{"compound": "Ir4 Ni1", "space_group": "#12", "method": "rVV10", "density of states within about 0.4 eV of the Fermi energy [states/eV per atom]": 1.159}
{"compound": "Ti2PBi", "space_group": "P63/mmc", "system": "neutral H interstitial, 32-atom cell", "method": "r2SCAN", "density of states within about 0.4 eV of the Fermi energy [states/eV per atom]": 0.458}
{"compound": "Co1 La1 Zn1", "space_group": "#157", "system": "neutral Va_La center, 27-atom cell", "method": "HSE06", "density of states within about 0.4 eV of the Fermi energy [states/eV per atom]": 0.507}
{"compound": "Bi1 In1 Mg14", "space_group": "#187", "method": "SCAN+rVV10", "density of states within about 0.4 eV of the Fermi energy [states/eV per atom]": 0.402}
{"compound": "C3 N3 Nb5 W1", "space_group": "#156", "system": "neutral Va_N center (site 1 of 3), 48-atom cell", "method": "r2SCAN", "density of states within about 0.4 eV of the Fermi energy [states/eV per atom]": 0.352}
{"compound": "cubic perovskite CsFeF3", "system": "neutral H_i center, 35-atom cell", "method": "r2SCAN", "remark": "doubtful: the cells may differ in a second way, such as a distortion that only some of them made, so their differences needn't come from the stated change", "density of states within about 0.4 eV of the Fermi energy [states/eV per atom]": 0.055}
{"compound": "C1 Cr2 La1 Si2", "space_group": "#123", "system": "Mo_Cr center, 1 in 8", "method": "PBEsol", "density of states within about 0.4 eV of the Fermi energy [states/eV per atom]": 0.707, "spin polarisation of the electronic states near the Fermi level [%]": 3.39, "total spin magnetic moment of the cell [μ_B]": 1.496, "highest spin moment of any atom [μ_B]": 0.433}
{"compound": "TiCo7", "space_group": "Fm-3m", "method": "GAM", "remark": "doubtful", "density of states within about 0.4 eV of the Fermi energy [states/eV per atom]": 1.077, "spin polarisation of the electronic states near the Fermi level [%]": -75.98, "highest spin moment of any atom [μ_B]": 1.973}
{"compound": "Sc2WRh9", "space_group": "P4/mmm", "system": "Ta substituting for Sc, 1 in 8", "method": "r2SCAN+SOC", "density of states within about 0.4 eV of the Fermi energy [states/eV per atom]": 0.796}
{"compound": "Bi1 La1 O6 Ru2", "space_group": "#44", "system": "neutral Va_O center (site 3 of 3), 30-atom cell", "method": "PBEsol", "density of states within about 0.4 eV of the Fermi energy [states/eV per atom]": 0.567, "spin polarisation of the electronic states near the Fermi level [%]": -12.77, "total spin magnetic moment of the cell [μ_B]": 3.16, "highest spin moment of any atom [μ_B]": 0.463}
{"compound": "Sc3Sb2Te", "space_group": "P63/mmc", "method": "r2SCAN", "density of states within about 0.4 eV of the Fermi energy [states/eV per atom]": 0.418}
{"compound": "Sc4Ag2ZnGa", "space_group": "R-3m", "system": "Hf substituting for Sc (next to 4 Ag, 3 Ga and 1 Zn), 1 in 16", "method": "BEEF-vdW", "density of states within about 0.4 eV of the Fermi energy [states/eV per atom]": 0.981}
{"compound": "Ag1 S6 Ti3", "space_group": "#163", "method": "HISS", "density of states within about 0.4 eV of the Fermi energy [states/eV per atom]": 0.337}
{"compound": "Ge4 Ta3 Zr2", "space_group": "#14", "system": "Nb_Ta center (14-fold site), 1 in 12", "method": "HSE12s", "density of states within about 0.4 eV of the Fermi energy [states/eV per atom]": 0.307}
{"compound": "Si4 Y3", "space_group": "#63", "method": "r2SCAN", "density of states within about 0.4 eV of the Fermi energy [states/eV per atom]": 0.333, "Hill-averaged shear modulus GH [GPa]": 58.69, "E_Hill [GPa]": 141.1, "Poisson's ratio (Hill)": 0.202}
{"compound": "Al2 Mo1 N2 Zr3", "space_group": "#156", "method": "LDA", "density of states within about 0.4 eV of the Fermi energy [states/eV per atom]": 0.446}